* Nb2Cu3 [I4/mmm, No. 139]: r2SCAN meta-GGA average volume per atom 14.3 Å^3/atom